Simulation summary

Na2BiSbTe4 in P2/m, Ti substituting for Sb, 1 in 4 by r²SCAN+rVV10 => total magnetization of the cell 1 μ_B, highest spin magnetic moment among all atomic sites 0.986 μ_B
CrH₅Rb₂ in P4/mmm, Cd substitutional on Cr (Cd_Cr), site fraction 1/4 by DFT (LDA) (remark: not the ground state) => total magnetization of the cell 10 μ_B, highest spin magnetic moment among all atomic sites 3.215 μ_B
MnAsSe4, Ti substituting for Mn in a sheet, 25% Ti by HISS => total magnetization of the cell 7.998 μ_B, highest spin magnetic moment among all atomic sites 3.533 μ_B
MgV2O6 in C2/m, neutral Mg vacancy, 54-atom cell by DFT-r2SCAN => total magnetization of the cell 2 μ_B, highest spin magnetic moment among all atomic sites 0.393 μ_B
O₆UV₂ in P-31m, In substitutional on vanadium (In_V), site fraction 1/6 by DFT-r2SCAN => total magnetization of the cell 10 μ_B, highest spin magnetic moment among all atomic sites 1.080 μ_B
MnS (manganese monosulfide) in I-4m2, P substitutional on S (P_S), site fraction 1/16 by SOGGA (remark: doubtful) => total magnetization of the cell 0.022 μ_B, highest spin magnetic moment among all atomic sites 3.819 μ_B
LiLa2FeO6 in R-3, Be substituting for Fe, 1 in 4 by r²SCAN+rVV10 (remark: not the ground state; doubtful: the cell isn't fully relaxed) => total magnetization of the cell 12 μ_B, highest spin magnetic moment among all atomic sites 2.446 μ_B
KTaO₃ (potassium tantalum oxide) in C2/c, neutral Ta vacancy (V_Ta) (6-fold site), 40 atoms per supercell by DFT-r2SCAN => total magnetization of the cell 1 μ_B, highest spin magnetic moment among all atomic sites 0.194 μ_B
Ge₁₀SiSn in P3m1, neutral Ge vacancy (V_Ge) (site 9 of 10), 48 atoms per supercell by DFT-r2SCAN (remark: doubtful) => total magnetization of the cell 0.222 μ_B, highest spin magnetic moment among all atomic sites 0.052 μ_B
CdCl₂OPb in P2₁/c, neutral Cl vacancy (V_Cl) (2-fold site), 40 atoms per supercell by DFT (LDA) => total magnetization of the cell 1 μ_B, highest spin magnetic moment among all atomic sites 0.497 μ_B
BaSrTe2 in P4/mmm, neutral Ba vacancy, 32-atom cell by DFT-r2SCAN (remark: doubtful: the moment doesn't fit the electron count, so bands are partly filled on this k-mesh) => total magnetization of the cell 1.781 μ_B, highest spin magnetic moment among all atomic sites 0.138 μ_B
BiSbSeTe₂, Br substitutional on Te (Br_Te) (next to 3 Bi) in a sheet, dopant: Br, 12.5% by DFT (LDA) (remark: doubtful) => total magnetization of the cell 0.342 μ_B, highest spin magnetic moment among all atomic sites 0.015 μ_B
GeO₄Si in P-42₁m, neutral Si vacancy (V_Si), 24 atoms per supercell by DFT-r2SCAN => total magnetization of the cell 3.993 μ_B, highest spin magnetic moment among all atomic sites 0.571 μ_B
B₂IrO₆Rh in R-3, Pt substitutional on Ir (Pt_Ir), site fraction 1/4 by DFT-r2SCAN => total magnetization of the cell 1 μ_B, highest spin magnetic moment among all atomic sites 0.517 μ_B
MnRbSe₂ in I-4m2, neutral Se vacancy (V_Se), 36 atoms per supercell by DFT-HSE06 => total magnetization of the cell 38 μ_B, highest spin magnetic moment among all atomic sites 4.337 μ_B
Mn3Fe3PtNi in P4mm, neutral Fe-on-Ni antisite, 32-atom cell by DFT-r2SCAN (remark: doubtful: the cell may not be fully relaxed) => total magnetization of the cell 85.36 μ_B, highest spin magnetic moment among all atomic sites 3.783 μ_B
Ca₂FeLaO₆ in R-3, neutral antisite La on the Ca sublattice (La_Ca), 40 atoms per supercell by DFT-r2SCAN (remark: not the ground state) => total magnetization of the cell 11 μ_B, highest spin magnetic moment among all atomic sites 2.493 μ_B
BrIS₂Sc₂ in Pmm2, Te substitutional on Br (Te_Br), site fraction 1/4 by rVV10 => total magnetization of the cell 1 μ_B, highest spin magnetic moment among all atomic sites 0.470 μ_B
Al3AsSb2 in I-4m2, Ge substituting for As, 1 in 9 by DFT-PBEsol (remark: doubtful) => total magnetization of the cell 0.221 μ_B, highest spin magnetic moment among all atomic sites 0.029 μ_B
InMn₂O₆Ta in R3, N substitutional on O (N_O) (site 1 of 2), site fraction 1/24 by DFT-r2SCAN => total magnetization of the cell 1 μ_B, highest spin magnetic moment among all atomic sites 4.304 μ_B
trirutile zinc tantalate, Ni substitutional on Zn (Ni_Zn), site fraction 1/4 by vdW-DF-C09 => total magnetization of the cell 2 μ_B, highest spin magnetic moment among all atomic sites 1.557 μ_B
MoSe₃TeW in P-6m2, neutral antisite Te on the W sublattice (Te_W), 48 atoms per supercell by DFT-r2SCAN (remark: doubtful: the moment doesn't fit the electron count, so bands are partly filled on this k-mesh) => total magnetization of the cell 1.152 μ_B, highest spin magnetic moment among all atomic sites 0.490 μ_B
SrWO₄ (strontium tungsten oxide) in C2/c, Ga substitutional on W (Ga_W), site fraction 1/4 by DFT-r2SCAN => total magnetization of the cell 3 μ_B, highest spin magnetic moment among all atomic sites 0.706 μ_B
TlGeVCl6 in P312, neutral O interstitial, 27-atom cell by r²SCAN+rVV10 => total magnetization of the cell 4 μ_B, highest spin magnetic moment among all atomic sites 1.640 μ_B